crystal	case	theory	average nearest-neighbor distance [angstrom]	film thickness (nucleus to nucleus) [angstrom]	minimum distance between any two atoms [angstrom]
alpha-SrUO4 (11-20) surface	7.8 Å film	HSE	2.103	6.000	1.915